Computed values

DFT (PBE) gives defect chalcopyrite CdAl2S4 [I-4] a mass per unit volume of 3.00 g/cm^3, an energy relative to competing phases of -31 meV/atom and an atomisation energy per atom of 3.82 eV/atom. When it is measured, the density is 3.062 g/cm³ (tetragonal, calculated from X-ray cell).
r²SCAN+rVV10 predicts that Eu2 Fe1 P2 [P$\bar{3}$m1, No. 164] has a ΔE$_f$ of -1.0 eV/atom.
DFT (r2SCAN) gives As1 Mn1 Rh1 [P4/nmm, No. 129] a net spin moment of 0.0 μB per atom.
DFT (PBE) gives Br6 K2 Te1 [P2$_1$/c, No. 14] a net spin moment of 0.0 μB per atom.
PBEsol, harmonic predicts that Li3InCl6 [Fmmm] has a PBEsol frequency of the lowest zone-center optical mode (imaginary given as negative) of 47 cm-1, a PBEsol maximum zone-center phonon frequency without the nonanalytic term of 358 cm-1, a minimum phonon wavenumber over wave vectors that double the unit cell (DFT-PBEsol, negative when imaginary) of 20 cm-1, a PBEsol frequency of the most unstable phonon mode (negative, or 0 if no mode is unstable) of 0 cm-1, a maximum lattice vibrational frequency at the PBEsol level of 379 cm-1 and a PBEsol mean phonon frequency ⟨ω⟩ of 180 cm-1.
DFT (r2SCAN) predicts that Ge1 Li1 [I4$_1$/a, No. 88] has a B$_0$ of 45 GPa.
hybrid DFT (HSE06) gives Be1 O4 Pb3 [P$\bar{3}$, No. 147] a calculated bandgap energy of 3.4 eV.
hybrid DFT (HSE06) gives AgCl2 [P42/m] an average volume per atom of 32 A^3/atom.
DFT (r2SCAN) predicts that CrB-type NiB has a mass per unit volume of 7.31 g/cm^3, an atomisation energy per atom of 5.67 eV/atom and a density of states at the Fermi level of 0.26 per eV per atom. In the lab, it shows a density of 7.13 g/cm³ (CrB type).
r²SCAN+rVV10 predicts that As2 Ca1 Pb2 [R$\bar{3}$m, No. 166] has a mass per unit volume of 7.06 g/cm^3, an energy relative to competing phases of -93 meV/atom, an atomisation energy per atom of 3.56 eV/atom and a density of states at the Fermi level of 0.018 per eV per atom.
r²SCAN+U gives Mg2 Mn1 O6 W1 [Pc, No. 7] a net spin moment of 0.0 μB per atom.
r²SCAN+rVV10 predicts that Na1 O6 V1 W1 [Cm, No. 8] has a ΔE$_f$ of -2.4 eV/atom.
r²SCAN+D4 gives alpha-GeS a layer exfoliation energy of 26.8 meV Å⁻², a single-layer E$_{vac}$ − E$_{VBM}$ (E$_{vac}$ − E$_F$ for a metal) of 5.32 eV, a net magnetic moment per unit area of a freestanding monolayer of 0 μB per nm², a calculated ΔE (lowest direct gap − fundamental gap, free-standing 1L) of 0.00 eV and a calculated band gap shift of the free-standing single layer relative to the bulk of 0.68 eV.
r²SCANh gives Lu1 O12 W2 Y3 [P2/c, No. 13] an average volume per atom of 12 A^3/atom.
hybrid DFT (HSE06) gives Ba3WO6 [Fm-3m] an average volume per atom of 17 A^3/atom.
r²SCAN+rVV10 gives Ac2 Cu1 K1 Se4 [Cmcm, No. 63] a mass per unit volume of 5.91 g/cm^3 and an atomisation energy per atom of 4.73 eV/atom.